Computed values

Y2SiGeO7 (Cm) (-2% uniaxial strain along [010]) was studied in r²SCAN, where its longest Y bond length in the first coordination shell equals 2.334 Å and its average lateral strain equals 0.627 %.
YSc₂In₃N₆ (C2/m, monoclinic) ((010)-plane biaxial strain: +1%) was studied in PBEsol, where its longest Y bond length in the first coordination shell equals 2.409 Å and its strain perpendicular to the (010) plane equals -0.531 %.